1. W2Mo2S7Se, ultrathin sheet, strained +2% along both in-plane axes: PET-OMat-S (machine-learned potential) elastic strain energy 11.01 meV per atom, mean normal membrane stress (tension positive) 2.895 N/m
2. In2TeP (space group No. 74), at 6 gigapascals: r2SCAN+D3(BJ) cell length a 6.809 Å, b 6.971 Å, c 7.898 Å, crystal density 6.878 g/cm³, mean nearest-neighbor separation 2.720 Å, shortest P nearest-neighbour distance 2.660 Å
3. antimony selenide, ultrathin sheet: r²SCAN E_vac − E_VBM 5.4 eV
4. lithium niobate (space group No. 14), ε_[010] = +3%, uniaxial: PBEsol (remark: doubtful) electron effective mass 2.80 m0
5. SnSi7C8 (space group Pm), -1.5% biaxial strain in the (001) plane: HSE06@PBE computed band gap 2.2 eV
6. magnesium cadmium mercury selenide MgCd2Hg3Se6 (space group No. 156): SevenNet-l3i5 (machine-learned potential) (remark: without LO-TO splitting) highest-frequency Γ mode without LO–TO splitting 259 cm-1
7. intermetallic CoAg2Cu (space group No. 25): PET-OMat-S (machine-learned potential) formation energy per atom 0.3 eV atom⁻¹
8. BiSb (space group F-43m): PBE density of states within about 0.2 eV of the Fermi energy 0.493 states/eV per atom, Fermi velocity averaged over the Fermi surface 5.163 10⁵ m/s, total energy with respect to the P21/m structure 220.6 meV per atom
9. Li2SbVO6 (space group No. 148): HSE06 computed smallest direct gap 3.236 eV
10. Mg3SeTe2 (space group Imm2), +2.25% biaxial strain in the (010) plane, other dimensions held: r²SCAN mean nearest-neighbor separation 2.692 Å, shortest Te nearest-neighbour distance 2.824 Å, first-shell Te bond distance (max.) 2.830 Å
11. bismuth gallium oxide BiGaO3 (space group No. 161): MACE-MPA-0 (machine-learned potential) bulk modulus K 104 GPa
12. magnesium gallium aluminum oxide MgGaAlO4 (space group No. 74), (001) biaxial strain, ε = +1.5%: PET-OMAD-S (machine-learned potential) volume 10 A^3/atom